Compound & Case & Theory & Electric quadrupole interaction constant eQV_zz/h of O-17 [MHz] & Integrated spin magnetization in the atom's Voronoi volume [electrons] \\
\hline
rocksalt MgO & pair made of substitutional nitrogen on the oxygen site and substitutional nitrogen on the oxygen site, charge +3, spin 1/2, about C2v symmetry, nucleus: O with 6 Mg at 2.08 to 2.20 Å, 3.03 Å from the atom with the most spin, mean of 4 alike & r²SCAN on HSE06 geometries & 0.68 & 0.007 \\